Computed values

According to r2SCAN, ScZr3N3 in Cm (spin-orbit: if heavy) has a logarithmic mean energy of the phonons that couple in r2SCAN, with any correction for spin-orbit coupling of 30.8 meV, a London penetration depth without defects in r2SCAN, with any correction for spin-orbit coupling of 72 nm, a coherence length without defects in r2SCAN, with any correction for spin-orbit coupling of 4286 nm and a product of λ and the phonons' mean square energy in r2SCAN, with any correction for spin-orbit coupling of 525 meV².
At the r²SCAN+U level, MoO2F in P6_3/m, #176 shows a volume of 15.7 Å³/atom.
According to r²SCAN0, PtRb2F6 in P-3m1, #164 has a formation energy of -2.46 eV/atom.
At the HSE06 level, BaC2O5 in C2/c, #15 shows a static dielectric constant of 5.3.
According to HSE06, Bi4O4TeS in P2/m has a formation energy of -0.85 eV/atom.
At the r2SCAN level, the (110) surface of Mg2GaSbN4 in I-42m shows a surface energy of 2.09 J/m2.
According to r²SCAN with the coupling to phonons, Ni2ScB2C in I4/mmm, #139 has a Sommerfeld coefficient γ in r2SCAN of 19.16 mJ/(mol K²).
At the HSE06 level, Mg6SeS5 in C2/m, #12 shows a computed least direct gap of 3.63 eV, a density of 2.96 g/cm³ and an energy above competing phases of 10 meV/atom.
At the r2SCAN level, the (112) surface of HfZrRuPtSb2 in Pmm2 (remark: may be polar) shows a surface energy of 1.70 J/m2.
At the r2SCAN level, In5Lu5Te8Se2 in R3m, #160 shows a formation energy of -1.13 eV/atom.
According to Boltzmann equation in r²SCAN, Nb3NiBiPb3O13 in Pc, #7 (temperature: 300) (remark: without scattering by spins) has a mean lattice thermal conductivity at 300 K by the Boltzmann equation in r2SCAN of 0.98 W/(m K), a lattice thermal conductivity in its worst direction at 300 K by the Boltzmann equation in r2SCAN of 0.84 W/(m K) and a ratio of the best direction's lattice thermal conductivity to the worst's at 300 K by the Boltzmann equation in r2SCAN of 1.27.
At the r²SCAN+rVV10 level, SiBCP in R3m, #160 shows a computed band gap of 1.04 eV.
According to r²SCAN+U, MnBi2O4 in P2_1/c, #14 has a net magnetic moment of 0.00 μB/atom.
According to derived from displacements and Berry phases for the dielectric response (r²SCAN+U), Ta2SnCoO8 in C2/c, #15 has a lowest polar vibration of 188 cm⁻¹.
At the HSE06 level, Zn3H2I4 in Fdd2, #43 shows a volume of 37.3 Å³/atom.
At the r2SCAN level, the (111) face of Zn2RbSb2 in Pnma, #62 shows a surface energy of 0.39 J/m2.
According to r2SCAN, Mo2ZrN4 in Cc, #9 has a computed band gap of 0.90 eV.
At the DD-r²SCANH with spin-orbit coupling level, TaMgBaN3 in Cmcm, #63 shows an excess of the least direct gap over the band gap by DD-r2SCANH of 0.19 eV.
According to r²SCAN+rVV10, the (10-14) face of Sn2NaKCl6 in R3, #146 has a surface energy of 0.21 J/m2.
According to r2SCAN, Fe4V2GeSi in R-3m, #166 has a bulk modulus of 192 GPa.
According to r²SCAN+U, NiSrBa3O5 in P4/nmm, #129 has a formation energy of -2.51 eV/atom.
According to r²SCAN+rVV10, CdDy2Te4 in Fd-3m, #227 has a lattice thermal conductivity in its best direction at 300 K by the Boltzmann equation in r2SCAN of 2.08 W/(m K).
According to r²SCAN, without spin-orbit coupling, averaged at 300 K, over all directions, PbSr3O4 in I-43m, #217 has a mean hole mass of 0.30 mₑ.
At the r²SCAN+rVV10 level, the (013) face of Zn2AsI in Pna2_1, #33 shows a surface energy of 0.42 J/m2.